{"compound": "C42H24N16S2", "space_group": "P-1", "method": "r2SCAN+rVV10", "electronic density of states near the Fermi level (within about 0.4 eV) [states/eV per atom]": 0.064}
{"compound": "Rh2Pt7", "space_group": "#69", "method": "LDA", "electronic density of states near the Fermi level (within about 0.2 eV) [states/eV per atom]": 1.887}